DFT results

| formula | space group | system | theory | remark | result |
|---|---|---|---|---|---|
| Pca2₁ HfO2 with 6.25% Ti on the cation sites | - | biaxially strained (0%) (001) film, single Hf30Ti2O64 SQS, coherent polarization reversal, O-crossing path through Pbcm (cation planes traversed) | r2SCAN+rVV10 | - | mean anion displacement relative to the cations 0.692 Å; Z* of an anion averaged over its travel -2.04 e |
| amorphous In-Zn oxide (In:Zn = 1:2) | - | O atom (bonded to 1 In and 3 Zn; 2.65 Å from the defect) at an O vacancy holding one H (charge +1; as H on metal; the missing O was bonded to 1 In and 3 Zn; nearest metals Zn at 1.7 Å, Zn at 2.0 Å, Zn at 2.3 Å, In at 2.8 Å and In at 3.1 Å) | LAK on r2SCAN geometries | such values missed their lab check; a learned potential made the glass; includes a lasting rearrangement of the glass | ¹⁷O quadrupole coupling C_Q (eQV_zz/h) 3.20 MHz |
| bare Mo(110) | - | O atom (bonded to C and Ti) of intact adsorbed Ti(OiPr)4, coverage 0.65 per nm² | r2SCAN+rVV10 | - | length of the O–C bond 1.41 Å; length of the O–Ti bond 1.82 Å; height along the surface normal, measured from the adsorbate-free slab's topmost heavy atom 4.3 Å |
| InGaZnO4 with an amorphous structure | - | Zn atom (bonded to 4 O; 3.40 Å from the defect) at interstitial H (charge +1; as a hydroxyl; nearest metals Ga at 2.6 Å, In at 2.7 Å, In at 2.7 Å, Ga at 3.0 Å and Zn at 3.4 Å) | LAK on r2SCAN geometries | such values missed their lab check; a learned potential made the glass; includes a lasting rearrangement of the glass | ⁶⁷Zn C_Q 27.9 MHz |
| the gas-phase protolysis TiI4 + CH3CH2OH → Ti(CH3CH2O)I3 + HI | - | - | ωB97M-V//ωB97X-D3(BJ) | - | Eckart tunnelling correction κ for the highest-energy TS at 100 °C 1.7; Eckart tunnelling correction κ for the highest-energy TS at 200 °C 1.4; Eckart tunnelling correction κ for the highest-energy TS at 300 °C 1.3; Eckart tunnelling correction κ for the highest-energy TS at 400 °C 1.2 |
| the gas-phase protolysis SiH3N(CH3)2 + CH3CH2OH → SiH3OCH2CH3 + HN(CH3)2 | - | - | PW6B95-D3(BJ)//ωB97X-D3(BJ) | - | enthalpy of reaction at 298 K -42.0 kJ mol⁻¹ |
| amorphous gallium-zinc oxide (5:1 Ga:Zn) | - | Ga atom (bonded to 4 O; 3.94 Å from the defect) at interstitial H (charge -1; as H on metal; nearest metals Zn at 1.7 Å, Ga at 1.7 Å, Zn at 2.5 Å, Ga at 2.9 Å and Ga at 3.1 Å) | r2SCAN | not checked against measurements; a learned potential made the glass; usually not the lowest form at this charge; without the cell's charged background, about 0.2 eV higher per unit of positive charge; with the core hole its sign may differ | initial-state chemical shift of the Ga 1s binding energy from its mean in the defect-free film 0.10 eV; Ga 1s binding energy shift without final-state effects, relative to the same atom in the absence of the defect 0.03 eV |
| hydroxylated m-ZrO2 (-111) facet with 4.5 bridging OH groups per nm² | - | ordered monolayer of the silanetriol C18H40O3Si (O-H* + R-Si(OH)3 → O-Si(OH)2R* + H2O, R = octadecyl), grafting density 2.25 molecules/nm², 1 per simulation cell | rev-vdW-DF2 | this kind of calculation missed its lab check; the silanes aren't cross-linked; protons moved, so the layer isn't quite the equation's product; includes a rearrangement of the surface | monolayer height, measured from the uncoated surface's highest atom to the molecules' highest atom with H omitted 10.7 Å |
| GaN(0001) with 75% OH and 25% H2O on the top-layer Ga sites | - | C atom (in C2H5Zn; bonded to 3 H and C) of the adsorbed product of the step O-H* + ZnEt2 → O-ZnEt* + C2H6, adsorbed at a surface density of 0.95 × 10¹⁴ per cm² | HSE06 ΔSCF on r2SCAN+rVV10 geometries | not checked against measurements; the slab has an unscreened polarization field; the surface is metastable, as it has a lower form; the product may have lower forms | carbon 1s binding-energy shift relative to gas-phase Zn(C2H5)2 C bonded to 3 H and C -1.28 eV |
| amorphous gallium-zinc oxide (1:1 Ga:Zn) | - | O atom (bonded to 2 Ga and 1 Zn; 2.88 Å from the defect) at an O vacancy holding one H (charge +1; as H on metal; the missing O was bonded to 2 Ga and 1 Zn; nearest metals Ga at 1.5 Å, Ga at 2.1 Å, Zn at 2.3 Å, Ga at 3.3 Å and Ga at 3.4 Å) | r2SCAN | not checked against measurements; a learned potential made the glass; without the cell's charged background, about 0.2 eV higher per unit of positive charge; with the core hole its sign may differ | initial-state chemical shift of the O 1s binding energy from its mean in the defect-free film 0.22 eV; O 1s binding energy shift without final-state effects, relative to the same atom in the absence of the defect 0.13 eV |
| the reaction Rh(CH2CHCHCH2)(Cp)* → Rh(cyclo[CCHCHCHCH])(CH2CHCHCH2)* + H* on Rh(211) precovered with 11.2 H per nm² | - | 1.78 nm² cell | RPBE//rev-vdW-DF2 | - | activation barrier relative to the adsorbed reactant 0.61 eV; saddle-point energy with respect to the gaseous reactant 0.56 eV |
| amorphous indium-zinc oxide (5:1 In:Zn) | - | O atom (bonded to 2 In and 2 Zn at 1.93 to 2.26 Å), defect-free quenched configuration #7 | r2SCAN with semicore states | such values missed their lab check; a learned potential made the glass | ¹⁷O quadrupole coupling C_Q (eQV_zz/h) -1.63 MHz |
| 4H-SiC | - | nearest-neighbor Mg_{Si}–O_{i} pair, 4H polytype, silicon k site, +1 charge state, spin-1/2, approximate point group C1 | DD-PBE0 on HSE06 geometries | - | sum of C atomic spin populations 0.90 electrons; sum of Mg atomic spin populations 0.06 electrons; sum of O atomic spin populations 0.00 electrons; sum of Si atomic spin populations 0.04 electrons |
| the aqueous cleavage of the Sn-O bond of Sn(OH)3-OSn(OH)3 (a cluster model of SnO2) by HO2⁻ (keeping its O-O bond) | - | 3 further explicit waters, etchant at 1 mol/L, a path on which the metal first binds the new group | r2SCAN-D4/SMD//B3LYP-D4 | this method missed its lab check; no saddle was found, so a constrained structure stands in for it; includes the metal's uptake of water; the metal may hold too few waters; forms with a further bridge, which can be much lower, were left out | ΔG(TS3, Sn–O cleavage) vs. separated reactants at 25 °C -114.4 kJ mol⁻¹ |
| a-In–Ga–Zn–O with cation ratio In:Ga:Zn = 1:3:2 | - | Ga atom (bonded to 5 O; 2.69 Å from the defect) at interstitial H (charge -1; as a hydroxyl; nearest metals Ga at 2.4 Å, Ga at 2.7 Å, Ga at 2.7 Å, In at 2.7 Å and In at 2.8 Å) | r2SCAN | such values missed their lab check; a learned potential made the glass; metals trap two of the electrons, and in HSE06 such forms are almost never as stable as charge +1 | C_Q(⁷¹Ga) -14.1 MHz; quadrupole asymmetry parameter η 0.49 |
| sapphire (Al2O3) | - | Rh_{Al} center, charge -2, spin 1, about C3 symmetry, nucleus: Al with 6 O at 1.78 to 2.00 Å, 3.59 Å from the atom with the most spin, mean of 3 alike | DD-PBE0 on HSE06 geometries | - | ²⁷Al quadrupolar coupling constant -6.57 MHz; net spin within the atom's Voronoi cell 0.001 electrons |
| tantalum impurity at a Σ13 (320)/[001] symmetric tilt grain boundary in face-centered cubic copper | - | substitutional solute on the Cu site, 1.45 atoms nm⁻² | r2SCAN + Landauer transport | this method missed its lab check on pure metals' clean boundaries; may not be converged | additional specific resistance due to the solute 0.296 fΩ m²; Sharvin-corrected specific resistance 0.414 fΩ m²; electron reflection coefficient R (mean) 32.5 %; conductance per area from the Landauer formula 0.7868 ×10¹⁵ S/m² |
| NbC | Fm-3m, no. 225 | Ga diffusion by exchange with a vacancy, substitutional on the C site, paired with V_C | optB86b-vdW on r2SCAN geometries | not checked against measurements; activation energies built on it missed their lab check | migration barrier in all three dimensions 2.83 eV; highest saddle-point energy for solute jumps, relative to the most stable solute–vacancy pair 2.83 eV |
| rutile SnO2 | P42/mnm | Al on Sn's site next to Sb on Sn's site, in its lowest form at each charge | HSE06 | the supercell may bias an open shell's anisotropy; not checked against measurements | formation energy change ΔE_form at the VBM for defect charge +1 and a -1.5% hydrostatic change in cell volume -194 meV; formation energy change ΔE_form at the VBM for defect charge +1 and a +1.5% hydrostatic change in cell volume 179 meV; ΔE_form (-2% biaxial strain, (001) plane, q = +1, E_F at VBM) -292 meV; ΔE_form (+2% biaxial strain, (001) plane, q = +1, E_F at VBM) 199 meV; strain-induced shift in formation energy for the lowest-energy defect orientation, uniaxial stress along [100], -1% strain, q = +1, E_F = E_VBM -31 meV; strain-induced shift in formation energy for the lowest-energy defect orientation, uniaxial stress along [100], +1% strain, q = +1, E_F = E_VBM 22 meV |
| Si2Cl6 on amorphous HfO2 bearing 6.7 nm⁻² F | - | molecular adsorption, coverage 0.84 nm⁻² | HSE06-D3//r2SCAN+rVV10 | not checked against measurements; one small patch, and a learned potential made the glass; the surface is metastable, as it has a lower form; at best metastable, as a reacted form is lower in r2SCAN+rVV10 | adsorption energy (negative if bound) -1.22 eV |
| Ge:S (Fd-3m, [S] = 3.4×10²⁰ cm⁻³, 0.781% of Ge sites) | - | periodically repeated neutral dopants, lattice constants fixed at the undoped r2SCAN values, no SOC, L-point conduction band edge | HSE06 on r2SCAN geometries | not checked against measurements; its carriers are neither clearly free nor bound | energy of the zone-centre electron valley measured from the conduction-band edge, without doping -0.041 eV; Δ(E_Γ − E_c) of the Γ conduction valley on doping 0.033 eV; conduction valley offset ΔE_Δ from the band edge at k/k_X = 0.81 in the undoped crystal 0.322 eV; Δ(E_valley − E_c), doped minus undoped, for the CB valley at 0.81 of Γ→X 0.045 eV |
| amorphous In-Ga-Zn oxide (In:Ga:Zn = 3:2:1) | - | In atom (neighbours O at 2.13, 2.15, 2.16, 2.17, 2.18 and 2.42 Å; nearest metal Ga at 2.86 Å; 5.12 Å from the defect) at an O vacancy with one H 3.4 Å away (charge 0; as H on metal; the missing O was bonded to 1 Ga and 3 Zn; the metals nearest to the vacant site are Zn at 1.7 Å, Ga at 1.8 Å, Zn at 2.0 Å, In at 3.2 Å and Ga at 3.5 Å) | r2SCAN | not checked against measurements; a learned potential made the glass; this method's Ga and In couplings were 30 to 70% too small in two measured radicals; the isotropic part lacks core polarization; this form is never the stable one in HSE06 | A_iso(¹¹⁵In) 47.2 MHz; principal hyperfine parameter A_ii of ¹¹⁵In (smallest in magnitude) 43.4 MHz; A_mid(¹¹⁵In) (hyperfine principal value of intermediate magnitude) 43.8 MHz; largest-magnitude principal value of the ¹¹⁵In hyperfine tensor 54.3 MHz |
| amorphous SiO2 bearing F, in a rearranged configuration | - | one impact of a neutral 50 eV Ar atom, 30° off-normal incidence, trajectory 1.24 Å from O 2.6 Å beneath the top and 1.90 Å from Si 4.0 Å beneath the top, 0 K substrate | r2SCAN molecular dynamics | the slab is thin for this impact; one trajectory, not a mean; a learned potential made the glass | final E_k(remaining atoms) at t = 193 fs 10.36 eV; ΔE_pot at end of run (193 fs) 8.52 eV; energy dissipated by the damping representing the surrounding solid by the end of the 193 fs run 4.88 eV |
| gaseous W(C3H6N2)(CO)5 (C3H6N2 has SMILES [C-]1=[NH+]CCN1) | - | of the crystal in space group P-1, Z = 2 (primitive cell) | rev-vdW-DF2 | - | lowest harmonic vibrational wavenumber 9 cm-1 |
| Ta | Im-3m, no. 229 | randomly placed Br atoms on Ta sites, 3.0 for every 100 atomic sites of the perfect crystal | PBEsol | - | typical Br–Br NN distance 4.95 Å; typical nearest-neighbor distance from Br to Ta 2.67 Å; typical Ta–Ta NN distance 2.80 Å |
| TiF4(ads) → TiF3(ads) + F(ads) on Al3Ti(110) (Al termination, Ti precoverage 17.9 nm⁻²) | - | 1.4 nm² of surface per periodic cell | rev-vdW-DF2 | the surface itself rearranges; the program warned about an electronic state | stretched Ti-F bond length in the TS geometry (bond breaking) 2.70 Å; transition-state imaginary-mode wavenumber with immobile slab atoms, sign dropped 63 cm-1; net Bader charge of the adsorbate at the transition state -2.20 e |
| product complex of the gas-phase protolysis Ir(acac)(CO)2 + CH3SH → Ir(CH3S)(CO)2 + Hacac | - | singlet; Hacac: acetylacetone (enol), acac: acetylacetonate | ωB97X-D3(BJ) | - | H-O bond distance (bond that forms during the reaction) 0.99 Å; MBO(H–O) for the bond formed during the reaction 0.91 |
| Zn7MgSe8 | F-43m, no. 216 | Ru_{Mg} center, ordered alloy, elemental reference states for all atomic chemical potentials | r2SCAN with HSE06 band edges | not checked against measurements | formation energy for E_F in the middle of the band gap 4.47 eV; preferred defect charge q with the electron chemical potential at mid-gap 0.00 e |
| 2H-MoS2 | P63/mmc, no. 194 | nearest-neighbor N_{S}–Ti_{Mo} pair, 2H polytype, at the measured lattice, charge -1, Cs symmetry, local vibrational mode: the 5th highest of 5, mostly of atoms other than the defect's N, in a phonon gap | r2SCAN | - | fraction of the mode's kinetic energy on a nearby S atom (largest contribution among 3 such atoms) 0.34; fraction of the mode's kinetic energy on a Mo atom 1.98 Å from the defect's N atom 0.14; fraction of the mode's kinetic energy on a Mo atom 1.99 Å from the defect's N atom 0.14; fraction of the mode's kinetic energy on a nearby S atom (2nd largest contribution among 3 such atoms) 0.07; fraction of the mode's kinetic energy on a nearby S atom (3rd largest contribution among 3 such atoms) 0.06; fraction of the mode's kinetic energy on a Ti atom 1.96 Å from the defect's N atom 0.04 |
| La/Ta co-substituted Pca2₁ Hf0.5Zr0.5O2 (La on 6.25% of cation sites, Ta on 6.25% of cation sites) | - | lattice-matched to the polar phase's (001) plane under +2% biaxial strain, own minimum-energy orientation, cation disorder from a single Hf14Zr14La2Ta2O64 SQS | PBEsol | not checked against measurements | energy relative to the polar orthorhombic Pca2_1 film -9.8 meV per formula unit |
| MgZn3Se4 | P-43m | Ge on Se's site, an ordered alloy, in the growth that favours it most, with chemical potentials relative to the elements of 0 eV for Ge and -1.7 eV for Se | r2SCAN with HSE06 band edges | not checked against measurements | energy of formation for net charge +3 with the electron chemical potential at the VBM 0.59 eV; energy of formation for net charge +2 with the electron chemical potential at the VBM 1.03 eV; energy of formation for net charge +1 with the electron chemical potential at the VBM 1.67 eV; energy of formation for net charge 0 with the electron chemical potential at the VBM 2.42 eV; energy of formation for net charge -1 with the electron chemical potential at the VBM 3.92 eV; energy of formation for net charge -2 with the electron chemical potential at the VBM 6.50 eV |
| aqueous Sc-O scission with F⁻ as the etching species (Sc(OH)2(H2O)-OSc(OH)2(H2O) cluster for Sc2O3) | - | pathway with the entering group first bound to the metal, at 1 M etchant with 3 more explicit waters | r2SCAN-D4/SMD//B3LYP-D4 | this method missed its lab check; includes the metal's uptake of water; the metal may hold too few waters; forms with a further bridge, which can be much lower, were left out | reactant-complex free energy at 25 °C, referenced to the free reactants -56.8 kJ mol⁻¹; ΔG‡(TS1) vs. separated reactants (Sc–F formation, 25 °C) -33.4 kJ mol⁻¹; Gibbs free energy of TS2 (Sc–O bond cleavage with H transfer) relative to the separated reactants at 25 °C -56.9 kJ mol⁻¹; Gibbs free energy change from the separated reactants to the product complex at 25 °C -58.5 kJ mol⁻¹ |